## Ni₃Cu₂Zn₃ [#71], +3% biaxial strain in the (001) plane, other dimensions held
PET-OMat-S (machine-learned potential) results
strain energy: 21.61 meV/atom
mean in-plane stress (negative in compression): 8.822 GPa

## Co₃Bi [#139]
LDA+SOC results
theoretical energy band gap: 0.00 eV

## ZrTi5O8 [Cmmm]
HSE results
remark: doubtful: it includes the strain energy of another functional's geometry
ΔEf: -2.86 eV/atom

## HfZrTaS6 [P3m1], on the lattice of HfZrTaSe6
r²SCAN+D3(BJ) results
electronic density of states near the Fermi level (within about 0.2 eV): 0.304 states/eV per atom

## Lu₆TaO₁₂ [#148], -3% biaxial strain in the (0001) plane, other dimensions held
PET-OMat-S (machine-learned potential) results
strain energy: 30.48 meV/atom
mean in-plane stress (negative in compression): -13.77 GPa

## Rb₂SrCdSb₂ [#115]
MS2 results
CBM effective mass: 0.12 m0

## ordered Cs₀.₇₅Na₀.₂₅Te [#71]
HSE results
theoretical energy band gap: 1.07 eV

## tetragonal BaWO₄
GGA-PBEsol results
remark: doubtful
hole effective mass (harmonic mean over directions): 2.859 m0

## SnPtNi₆ [#123]
MACE-MPA-0 (machine-learned potential) results
remark: without LO-TO splitting
highest-frequency Γ mode without LO–TO splitting: 238 cm-1

## Nb₆PdGa [#143]
MACE-MPA-0 (machine-learned potential) results
ΔEf: -0.20 eV/atom

## Co₂FeNi₆ [#12]
MACE-MPA-0 (machine-learned potential) results
volume per atom: 11.1 Å³ per atom

## GeSeS [#127]
HISS+SOC results
theoretical energy band gap: 0.00 eV

## CH₃BrClF [#62]
r²SCAN+D3(BJ) results
remark: without LO-TO splitting
highest-frequency Γ mode without LO–TO splitting: 3198 cm-1

## C₃F₆ [#2], at 2 GPa
HSE06+D3(BJ) results
lowest zone-center optical phonon frequency (negative if imaginary): 45.66 cm-1

## Rb₂UBr₆ [#225]
PBEsol+SOC results
remark: doubtful
electronic density of states near the Fermi level (within about 0.2 eV): 0.704 states/eV per atom

## MgSbTe2I [C2/m]
GGA-PBEsol results
ΔEf: -0.57 eV/atom

## Ca₂SnSe₄ [#65]
GGA-PBEsol results
Im(ñ) at 193 nm: 2.280

## Na₂TlPO₄ [#121]
GGA-PBEsol results
remark: doubtful
hole effective mass (harmonic mean over directions): 0.861 m0

## AgCuIn2 [P-6m2]
HISS results
volume per atom: 19.5 Å³ per atom

## Nb₃WC₂N₂ [#156]
SCAN results
electronic density of states near the Fermi level (within about 0.2 eV): 0.216 states/eV per atom

## Ca₂Si₃O₈ [#12], +1% biaxial strain in the (001) plane, other dimensions held
B3PW91 results
theoretical energy band gap: 6.47 eV

## CsLaPbF₆ [#143], P3 order with 60% unlike pairs
PET-MAD-S 1.6 (machine-learned potential) results
volume per atom: 17.2 Å³ per atom

## Ti₃Re₈Al [#156], +3% biaxial strain in the (0001) plane, other dimensions held
SOGGA results
remark: doubtful: the average over energy may be far from the value at the Fermi level itself, and can even change the other way
electronic density of states near the Fermi level (within about 0.4 eV): 0.870 states/eV per atom

## NaBe₄As₃ [#166]
SCAN results
theoretical energy band gap: 0.81 eV

## PdRu₅Ge₃ [#38]
MACE-MPA-0 (machine-learned potential) results
lowest zone-center optical phonon frequency (negative if imaginary): 26.94 cm-1

## ScAl₆GaN₈ [#156], +2.4% uniaxial strain along [0001]
GGA-PBEsol results
onset energy of strong light absorption (abs. coeff. 10/μm): 3.756 eV
R at 589 nm: 17.20 %
refractive index n (λ = 589 nm): 2.417
Im(ñ) at 589 nm: 0.000
refractive index n (λ = 193 nm): 2.786
Im(ñ) at 193 nm: 1.341

## BaCaMnO₄ [#107]
r²SCAN-L results
net magnetic moment μ: 0.00 Bohr magnetons per atom

## Nb₄Mo₃Ni₂ [#164], -2.25% uniaxial strain along [1-100], other dimensions held
optB86b-vdW results
electronic density of states near the Fermi level (within about 0.2 eV): 1.087 states/eV per atom

## ZrRuSi [P-62m], +1.5% uniaxial strain along [11-20]
GGA-PBEsol results
refractive index n (λ = 193 nm): 2.007
Im(ñ) at 193 nm: 1.904

## MgCd5SeTe5 [P3m1]
PET-OMat-S (machine-learned potential) results
modulus of rigidity (Hill average): 13.63 GPa
E_VRH: 36.27 GPa
c11: 57.04 GPa
c12: 26.41 GPa
c13: 22.90 GPa
c33: 62.23 GPa

## ScIn₃C₃ [#194]
PET-OMat-S (machine-learned potential) results
c44: 56.39 GPa
Poisson's ratio (Hill): 0.256
longitudinal wave speed cL in a polycrystal: 5.436 km s⁻¹
isotropic aggregate VS: 3.113 km s⁻¹
Debye temperature from elastic wave velocities: 410.6 K

## Ti3NiS6 [R-3]
LDA results
electronic density of states near the Fermi level (within about 0.2 eV): 0.375 states/eV per atom